Computed values

| formula | space group | system | functional | remark | result |
|---|---|---|---|---|---|
| Mn2PdNi | P4/mmm | (110) surface, 6.1 Å thick | vdW-DF-C09 | - | work function 4.47 eV |
| Mo | Im-3m | (001) surface, 4.7 Å film | PW91 | - | density of states within about 0.2 eV of the Fermi level 2.227 states/eV per atom |
| gamma-gallium selenide | R3m | two-dimensional (2D) nanosheet, N = 4 layers | PET-OMAD-S+D3(BJ) (machine-learned potential) | - | cleavage energy 0.51 J/m² |
| α-lead(II) oxide | - | two-dimensional (2D) nanosheet, number of layers: 1 | RPBE | - | ionization energy 4.24 eV |
| MnFePdSi | - | slab cut parallel to the (110) plane, thickness of about 8 Å, with substitution of the outermost Fe by Cu | DFT-PBEsol | - | density of states within about 0.2 eV of the Fermi level 0.498 states/eV per atom; spin polarisation near the Fermi level -1.38 %; largest spin moment on one atom 3.795 μB |
| rhombohedral boron nitride | - | two-dimensional (2D) nanosheet, N = 2 layers | rev-vdW-DF2 | - | cleavage energy 0.39 J/m² |
| HfZrCN | P4/mmm | neutral N vacancy, 32-atom cell | DFT-PBEsol | - | density of states within about 0.4 eV of the Fermi level 0.231 states/eV per atom |
| rock-salt lithium bromide | - | (001) surface, 8.1 Å thick | DFT-PBEsol | - | electron affinity 1.68 eV |
| BaSrHf2O6 | I-42m | (100) surface, 8.7 Å film | DFT-PBE | - | electron affinity 2.24 eV |
| BAl3P2As2 | P3m1 | B-site Zn, 1 in every 4 substituted | DFT-r2SCAN | - | substitution energy -0.89 eV |
| MoSSe | Imm2 | sheet, 1 layer | PBE+D3(BJ) | - | electron affinity 3.95 eV |
| B20 AuBe | - | (001) surface, 11.6 Å thick | PET-MAD-S 1.6 (machine-learned potential) | - | surface energy 1.25 J/m² |
| CeTe | Pm-3m | (110) surface, 5.3 Å film | DFT (LDA) | - | density of states within about 0.2 eV of the Fermi level 4.211 states/eV per atom; spin polarisation near the Fermi level 82.21 %; largest spin moment on one atom 1.211 μB |
| Hg4ZnS5 | R3m | (11-20) surface, 6.2 Å film | DFT-PBE | - | ionization energy 5.72 eV |
| SnSi2Ge3 | Imm2 | neutral Si-on-Sn antisite, 30-atom cell, from the pure elements | DFT-PBEsol | doubtful: it includes the strain energy of another functional's geometry | formation energy -0.03 eV |
| cesium nickel chloride (CsNiCl3) | P6_3/mmc | - | DFT-PBEsol | doubtful | electron effective mass 3.57 electron masses |